{"compound": "NiRu₃", "space_group": "No. 194", "system": "under 8 GPa", "method": "TASK", "calculated band gap [eV]": 0.00}
{"compound": "AlCuS₂", "space_group": "No. 166", "method": "HSE06 hybrid DFT", "calculated band gap [eV]": 2.55, "observed": "AlCuS2 (chalcopyrite, I-42d): band gap = 3.49 eV"}
{"compound": "InSiTe₃", "space_group": "No. 162", "system": "+4.5% shear deformation between [112̄0] and [11̄00]", "method": "HSE06+D3(BJ)", "calculated band gap [eV]": 0.86}
{"compound": "CaSrTe₄", "space_group": "No. 125", "method": "BLYP+D3", "calculated band gap [eV]": 0.25}
{"compound": "Zr₈C₄O", "space_group": "No. 115", "system": "biaxially strained by +0.5% in the (001) plane", "method": "DFT (PBEsol)", "calculated band gap [eV]": 0.00}
{"compound": "Mn₂B", "space_group": "No. 140", "system": "(001) biaxial strain, ε∥ = +3%, ε⊥ = 0", "method": "DFT (PBEsol)", "calculated band gap [eV]": 0.00, "observed": "unstrained Mn2B (phase not stated): band gap = 0 eV (a metal, no gap)"}
{"compound": "AlAgMg₂Te₄", "space_group": "No. 121", "system": "biaxially strained by -0.5% in the (100) plane", "method": "DSH", "calculated band gap [eV]": 2.97}
{"compound": "AgCuY₂Se₄", "space_group": "No. 12", "system": "C2/m ordering, 100% unlike pairs", "method": "mBJ", "calculated band gap [eV]": 1.64}